DFT results

scalar-relativistic CCSD(T) run on isolated neutral Y–Rh atom pair, lowest electronic state found, head-on collision, by centre-of-mass energy (remark: not checked against measurements; less sure, as one determinant describes the pair poorly) finished: minimum approach distance at an energy of 1 eV = 1.655 Å, minimum approach distance at an energy of 3 eV = 1.610 Å, minimum approach distance at an energy of 10 eV = 1.502 Å, minimum approach distance at an energy of 30 eV = 1.341 Å, minimum approach distance at an energy of 1000 eV = 0.671 Å
PBEsol + Landauer transport run on interstitial C impurity at the asymmetric Σ75 grain boundary (3 -4 0)/(2 -11 10) of bcc W, misorientation angle 52.2°, site ranked 122 of 135 from the most stable by a learned potential, 0.66 solute atoms per nm² (remark: the same calculation in r2SCAN missed its lab check on pure metals' clean boundaries) finished: solute contribution to the specific grain boundary resistance = 0.020 fΩ m², resistance-area product = 1.50 fΩ m², mean electron reflectance with the (3 -4 0) grain as the incident side = 56.9 %, mean electron reflectance with the (2 -11 10) grain as the incident side = 57.5 %, G/A (Landauer) = 0.3823 ×10¹⁵ S/m²
HSE06 on r2SCAN+rVV10 geometries run on free-standing (100) slab of polar orthorhombic (Pca21) HfO2 with 4 cation layers, polar axis c, with 2 × (O replaced by 2 F) on each face per 25 Å² cell (remark: not checked against measurements; the k-mesh can miss a band edge) finished: ionisation potential averaged over the two faces = 10.56 eV, electron affinity averaged over both surfaces = 4.18 eV, calculated bandgap (counting any surface states) = 6.4 eV
DLPNO-CCSD(T)/CBS//B3LYP-D4 plus ωB97M-V/SMD solvation with no outer waters run on complexation of aqueous NbO(OH)3(H2O)2 by C2H5NO2 to form NbO(C2H4NO2)(OH)2(H2O) plus 2 H2O, ligand, in any protonation state: glycinate (remark: not checked against measurements, and ωB97M-V/SMD's mean absolute error on binding constants is 8.1 log units) finished: decadic logarithm of Keq at 25 °C = 7.7
GGA-PBEsol run on monoclinic ZrO2, space group P21/c, with Ce substituted on 12.5% of the cation sublattice, stress-free, one quasi-random Zr28Ce4O64 cell finished: mean static relative permittivity at constant strain = 22.3, smallest principal component of the clamped static dielectric tensor = 19.0, second-largest principal static permittivity at constant strain = 22.8, largest principal low-frequency dielectric constant, clamped (fixed strain) = 25.0
r²SCAN run on InP [F-43m], (110) surface, 18.8 Å slab, relaxed in the 1×1 cell, cut between atomic planes 2.09 Å apart, with In and P outermost on both sides (remark: may be a surface state) finished: E_vac − E_HOMO = 5.39 eV
rev-vdW-DF2 on r2SCAN+rVV10 geometries run on one Bi atom on free-standing pristine monolayer 1T-PtS2 (remark: not checked against measurements) finished: energy barrier for passing through the monolayer from the landing site = 2.64 eV
PBE0-D3(BJ)/SMD//B3LYP-D4 run on aqueous-phase scission of the gallium–arsenic bond in GaCl2(H2O)-AsH2 (a molecular model for GaAs) by H3PO4, 3 further explicit waters, etchant at 1 mol/L, an alternative to the lowest path found, a path on which the metal first binds the new group (remark: this method missed its lab check; the metal has fewer neighbors than in many solids, so may react far more easily than its film; the metal may hold too few waters; ωB97M-V's barriers on metals are below measured ones) finished: Gibbs energy of activation at 25 °C taken as the largest increase from the reactants or any preceding minimum = 50.4 kJ mol⁻¹
RPBE on r2SCAN+rVV10 geometries run on one W atom on free-standing monolayer 1H-MoS2 with O in place of one S of the upper face (remark: not checked against measurements; the atom pulls one of the sheet's from its place; a trap on the path costs more to leave; assumes that the spin changes freely) finished: penetration barrier from above, relative to the landing site = 1.68 eV, through-sheet diffusion barrier from below, starting at the landing site = 4.09 eV
r2SCAN+rVV10 run on wurtzite AlN with Lu on 33.3% of the cation sites, (0001) film at 0% biaxial strain, one quasi-random Al32Lu16N48 cell (remark: not checked against measurements) finished: static dielectric tensor component ε11 = ε22 at constant strain (3 ∥ c) = 9.28, static dielectric constant parallel to c at constant strain, ε∥^S = 12.13
rev-vdW-DF2//r2SCAN+rVV10 run on H adsorbed on clean Al(111), coverage 1.2 nm⁻², removal of one surface atom as Al(g), 0.83 nm² cell (remark: not checked against measurements; an upper bound) finished: removal energy at the easiest site found, with any ligands taken from the surface = 3.57 eV
DFT-LDA run on polar Pca2₁ phase of ZrO2 with 6.25 cat.% Ge, (001) film at -1% biaxial strain, one quasi-random Zr30Ge2O64 cell, single domain, axis 1 the long one and 3 along the polarization as counted from fluorite (remark: not checked against measurements) finished: effective thin-film piezoelectric coefficient d33,f (substrate-clamped, along the surface normal) = -4.34 pm/V